Calculated properties

crystal	space group	theory	calculated band gap [eV]
BiCdBaK2Sb	Pmc2_1	HSE	0.43
Al4Gd4O11	Pm	HSE	2.41